Formula; Symmetry; System; Theory; Remark; Density of states N(E) averaged over approximately EF ± 0.2 eV [states/eV per atom]
Sc₆SiSe₅; -; (010) thin film, about 12 Å thick ({110} on the underlying cubic axes); HSE06 hybrid DFT; -; 0.451
LaAuCu₂; R3m, no. 160; (112̄0) surface, 8.6 Å film; optPBE-vdW; -; 0.611
MgGa2; -; (0001) film, about 10 Å thick; GGA-PBEsol; doubtful; 0.444
Mg₂Rh₃Ge₂; R3̄m, no. 166; (101̄1) surface, 3.6 Å film; GGA-PBEsol; -; 0.719